Calculated properties

DFT (PBEsol) predicts that the (11-20) surface of HfZrCu6 [R-3] (3.7 Å film) has a surface formation energy of 2.1 J/m2.
DFT (r2SCAN) predicts that the (110) face of tetragonal V5Cr4Ni [P4/mmm] (t_film = 8.2 Å) has an average nearest-neighbor distance ⟨dNN⟩ of 2.412 Å, a separation of the film's two opposite outermost atomic planes of 6.081 Å and a smallest interatomic separation of 2.372 Å.
PBEsol+DMFT predicts that the (001) face of monoclinic Cr2ZrS4 [C2/m] (t_film = 10.8 Å) has a largest paramagnetic-state d-shell local moment at long times of 3.448 μ_B and a highest instantaneous on-site magnetic moment of the d electrons of 3.646 μ_B.
SevenNet-0 (machine-learned potential) predicts that SrRh2SiAs [I4mm] has a cell volume per atom of 19 Å³ per atom.
BEEF-vdW gives the (110) face of cubic Ti2MnFe [Fm-3m] (t_film = 8.3 Å) (remark: doubtful) a theoretical E_gap of 0.0 eV.
DFT (r2SCAN) predicts that a neutral missing Ge atom (VGe) (next to 2 C and 2 Si) in orthorhombic ordered Ge2.5Si4.5C [Pmm2] (32-atom cell, chemical potentials of the pure elements) has an E_f of 2.7 eV.
DFT (LDA) predicts that tetragonal Sc2MoGa5 [I4mm] has a density of states N(E) averaged over approximately EF ± 0.4 eV of 0.441 states/eV per atom.
vdW-DF predicts that the (110) surface of Ca4LaSe5 [I4/mmm] (8.9 Å film) has a density of states N(E) averaged over approximately EF ± 0.2 eV of 0.199 states/eV per atom.
PET-OMat-S (machine-learned potential) gives the (110) face of cubic ytterbium hexaboride (YbB6) [Pm-3m] (t_film = 5.8 Å) a surface formation energy of 2.4 J/m2.
r²SCAN+SOC predicts that the (0001) surface of Ba3MnN3 [P63/m] (5.4 Å film) has a density of states N(E) averaged over approximately EF ± 0.2 eV of 0.506 states/eV per atom, a max. atomic spin moment ms of 0.525 μ_B and a magnitude of the largest atomic orbital magnetic moment of 0.017 μ_B.
DFT (PBEsol) predicts that a neutral missing Pd atom (VPd) in hexagonal SrPdTe [P63/mmc] (24-atom cell, chemical potentials of the pure elements) has an E_f of 0.1 eV.
DFT (r2SCAN) gives Ta incorporated on the Zr sublattice (TaZr) in cubic ZrRhZnIn [F-43m] (1-in-8 replacement) a density of states N(E) averaged over approximately EF ± 0.4 eV of 0.292 states/eV per atom.
DFT (r2SCAN) gives Pd incorporated on the Cu sublattice (PdCu) in cubic RuCu3Al8 [Pm-3m] (1-in-6 replacement) a cell length a of 5.796 Å, an average distance from the dopant site to its 8 nearest neighbors of 2.557 Å and a relative change in volume per atom of 0.960 %.
DFT (r2SCAN) predicts that a neutral missing Zn atom (VZn) (site 2 of 3) in monoclinic PtZn3 [C2/m] (32-atom host supercell) has a density of states N(E) averaged over approximately EF ± 0.4 eV of 0.293 states/eV per atom.
hybrid DFT (HSE06) gives hexagonal BaAl3GaO7 [P63] a ρ of 4.665 g/cm3, an average nearest-neighbor distance ⟨dNN⟩ of 1.880 Å, a cell length a of 4.954 Å, a lattice constant c of 13.40 Å, a Ga–neighbour distance averaged over the 4 closest atoms of 1.974 Å and an Al–neighbour distance averaged over the 4 closest atoms of 1.818 Å.
DFT (r2SCAN) gives Co3PtCu4 [P2/m] a density of states N(E) averaged over approximately EF ± 0.4 eV of 0.655 states/eV per atom, a near-EF spin polarization of -56.52 % and a max. atomic spin moment ms of 2.011 μ_B.
AM05 gives neutral antisite Ni on the Ti sublattice (NiTi) in hexagonal TiNi2Al [P63/mmc] (32-atom host supercell) a density of states N(E) averaged over approximately EF ± 0.4 eV of 0.711 states/eV per atom.
r²SCAN-L predicts that Ga incorporated on the Sn sublattice (GaSn) in trigonal SnPtS2Te2 [P3m1] (11.1% Ga-doped) has a density of states N(E) averaged over approximately EF ± 0.4 eV of 0.223 states/eV per atom.
r²SCAN+D3(BJ)+SOC gives the (11-20) face of rhombohedral ordered ScP0.5As0.5 [R-3m] (t_film = 5.6 Å) an electron work function of 4.3 eV.
rVV10 gives neutral antisite Se on the S sublattice (SeS) (site 3 of 3) in hexagonal W3MoS6Se2 [P-6m2] (36-atom cell, chemical potentials of the pure elements) an E_f of 0.6 eV.
OFR2 gives tetragonal CrRhNi2 [P4/mmm] a density of states N(E) averaged over approximately EF ± 0.4 eV of 1.191 states/eV per atom, a near-EF spin polarization of 48.18 % and a max. atomic spin moment ms of 2.145 μ_B.
GW (G₀W₀@r²SCAN) predicts that orthorhombic BeCd4Te5 [Imm2] has a theoretical largest Eg near the Fermi energy of 1.822 eV and a theoretical energy of the lowest unoccupied state relative to the highest occupied state of 1.822 eV.
vdW-DF-C09 gives a neutral As vacancy (site 6 of 6) in InGaAl4As6 [Cm] (36-atom cell) a theoretical largest Eg near the Fermi energy of 0.609 eV and a theoretical energy of the lowest unoccupied state relative to the highest occupied state of 0.000 eV.
hybrid DFT (HSE06) gives the (100) face of tetragonal NbMoN [P4/nmm] (t_film = 6.1 Å) a theoretical E_gap of 0.0 eV.